hcp Ar [P63/mmc] / HSE06+D3 (remark: without LO-TO splitting) / top zone-centre optical mode 63 cm-1
monoclinic Sr2CrNbO6 (strontium chromium niobium oxide) [C2/m], under 6 GPa / r2SCAN (remark: not the ground state; without LO-TO splitting) / top zone-centre optical mode 862 cm-1